crystal	system	theory	remark	initial-state In 1s binding-energy shift (relative to its element's mean in the defect-free film) [eV]	initial-state In 1s binding-energy shift (relative to the same atom without the defect) [eV]
amorphous In-Ga-O with In:Ga = 2:1	In atom (bonded to 5 O; to 6 O without the defect; 3.51 Å from the defect) at interstitial H (charge -1; as a hydroxyl; nearest metals In at 2.5 Å, In at 2.6 Å, In at 2.7 Å, Ga at 2.8 Å and Ga at 3.1 Å)	r2SCAN	not checked against measurements; a learned potential made the glass; metals trap two of the electrons, and in HSE06 such forms are almost never as stable as charge +1; includes a lasting rearrangement of the glass; without the cell's charged background, about 0.2 eV higher per unit of positive charge; with the core hole its sign may differ	0.17	0.39
amorphous In-Ga-O with In:Ga = 3:1	In atom (bonded to 6 O; 3.83 Å from the defect) at an O vacancy (charge 0; the missing O was bonded to 3 In and 1 Ga; nearest metals In at 1.8 Å, In at 2.0 Å, Ga at 2.1 Å, In at 2.7 Å and Ga at 3.7 Å)	r2SCAN	not checked against measurements; a learned potential made the glass; it may ionize in a larger cell; with the core hole its sign may differ	-0.31	-0.10
amorphous In-Ga-Zn-O (In:Ga:Zn = 3:1:1)	In atom (bonded to 5 O and 1 H; to 6 O without the defect; 2.28 Å from the defect) at an O vacancy with one H 3.6 Å away (charge -1; as H on metal; the missing O was bonded to 3 In; the metals nearest to the vacant site are Ga at 1.7 Å, In at 1.7 Å, In at 2.3 Å, In at 3.1 Å and In at 3.1 Å)	r2SCAN	not checked against measurements; a learned potential made the glass; it may ionize in a larger cell; metals trap two of the electrons, and in HSE06 such forms are almost never as stable as charge +1; without the cell's charged background, about 0.2 eV higher per unit of positive charge; with the core hole its sign may differ	0.09	0.19
amorphous In-Zn-O with In:Zn = 1:2	In atom (bonded to 5 O; to 6 O without the defect; 2.88 Å from the defect) at interstitial H (charge -1; as a hydroxyl; nearest metals Zn at 2.2 Å, Zn at 2.5 Å, Zn at 2.6 Å, In at 2.8 Å and In at 2.9 Å)	r2SCAN	not checked against measurements; a learned potential made the glass; it may ionize in a larger cell; metals trap two of the electrons, and in HSE06 such forms are almost never as stable as charge +1; without the cell's charged background, about 0.2 eV higher per unit of positive charge; with the core hole its sign may differ	0.03	0.03